Calculated properties

A slab model of the (110) surface of AuInSn (about 9 Å thick, with Ag for the outermost In) was studied in PBE, where its work function equals 4.52 eV.
F$_{\mathrm{i}}^{0}$ in tetragonal Hf$_3$TiO$_8$ in I$\bar{4}$2m (24-atom cell) was studied in PBE0, where its calculated gap between filled and empty levels equals 3.746 eV, its net spin moment of the cell equals 1 μB and its largest spin moment on one atom equals 0.474 μB.
monoclinic GaAl$_2$ in C2/m was studied in PET-OMAD-S (machine-learned potential), where its volume equals 16.5 Å³/atom.
cadmium(II) telluride (110) (9.4 Å film) was studied in HSE06, where its electron affinity equals 3.67 eV. In experiments on CdTe (cubic, F-43m), the electron affinity is 4.4 eV.
monoclinic TiSn$_3$S$_4$TeSe$_3$ in Cm was studied in r²SCAN, where its volume equals 25.5 Å³/atom.
Within r²SCAN, an atomically thin sheet of monoclinic TiSnS$_2$Se$_2$ in C2/m (1 layer) is found to have a work function of 6.00 eV.
Within r²SCAN, hexagonal cobalt monoselenide in P6$_3$/mmc is found to have a density of states within about 0.4 eV of the Fermi level of 0.783 states/eV per atom.
Within HSE06@PBE, a sheet of orthorhombic Sb2Se3 in Pnma (2 layers) is found to have a calculated band gap of 1.22 eV. Experiment gives bulk Sb2Se3 (Pnma) a band gap of 1.2 eV (300 K).
hexagonal TaWN$_2$ (11$\bar{2}$0) in P$\bar{6}$m2 (5.8 Å film) was studied in PBEsol, where its calculated band gap equals 0.00 eV.
Within PBEsol, rhombohedral Sr$_2$CaGa$_3$Ge$_3$H$_3$ in R3 (remark: doubtful) is found to have a mean electronic relative permittivity of 16.72 and a long-wavelength refractive index (mean over directions) of 4.090.
Within r²SCAN, N substituting for O (4-fold site) in CsSbP2O8 in P-3 (4.17% N) is found to have a lattice constant a of 4.849 Å, a lattice constant c of 9.321 Å, a mean distance from the doped site to its nearest neighbour of 1.582 Å and a change in volume per atom of 0.968 %.
Within PBEsol0, S$_{\mathrm{P}}$ in trigonal Al$_3$PAs$_2$ in P3m1 (1 in 4) is found to have a calculated widest gap near the Fermi level of 1.613 eV and a calculated gap between filled and empty levels of 0.000 eV.
Within LDA, 211 MAX phase Zr$_2$AlC is found to have a volume of 16.7 Å³/atom.
Within PBEsol, trigonal AuNiPdSn (11$\bar{2}$0) in P3m1 (6.0 Å film) is found to have a mean distance to the nearest neighbour of 2.500 Å, a distance between the film's outermost nuclei of 4.483 Å and a shortest distance between two atoms of 2.444 Å.
Within HSEsol, an atomically thin sheet of bulk Janus 3R-MoSSe (2 layers) (remark: doubtful) is found to have an ionization energy of 6.22 eV.
Within WC, the (100) surface of CuAlH4 in Cmmm (5.9 Å film) is found to have an electron affinity of 4.13 eV.
Within PBEsol, monoclinic zirconium trialuminide in C2/m is found to have a density of states within about 0.4 eV of the Fermi level of 0.262 states/eV per atom.
Within PBEsol, Si$_{\mathrm{Ge}}^{0}$ in rhombohedral Ge$_3$Si$_3$N$_8$ in R3 (28-atom cell, from the pure elements) is found to have a defect formation energy of -2.44 eV.
Within PBE, rhombohedral zinc germanium dinitride in R3m is found to have a lattice constant a of 3.224 Å and a lattice constant c of 15.97 Å.
trigonal Co$_3$Al$_2$Fe in P$\bar{3}$m1 was studied in PBEsol (remark: doubtful: it includes the strain energy of another functional's geometry), where its energy of mixing from CoAl and CoFe in the Pm-3m structure equals 5.328 meV/atom.
orthorhombic WMoN$_2$ (100) in Imm2 (4.3 Å film) was studied in PBEsol (remark: doubtful: it includes the strain energy of another functional's geometry), where its surface energy equals 2.49 J/m2.
cubic Sn$_4$Te$_3$S in Pm$\bar{3}$m was studied in r²SCAN, where its density equals 6.048 g/cm³, its mean distance to the nearest neighbour equals 3.126 Å, its lattice constant a equals 6.251 Å, its mean distance from Te to its 6 nearest neighbours equals 3.126 Å and its mean distance from S to its 6 nearest neighbours equals 3.126 Å.
Within PBEsol, monoclinic Sc$_2$In$_2$AlGa$_3$N$_8$ in C2/m is found to have a hole mass (harmonic mean over directions) of 0.578 m_e and an energy of mixing from ScInAl2N4 and ScInGa2N4 in the Imma structure of 1.956 meV/atom.
monoclinic Cr$_2$AlAs (100) in P2$_1$ (14.0 Å film) was studied in PBEsol, where its work function equals 4.29 eV.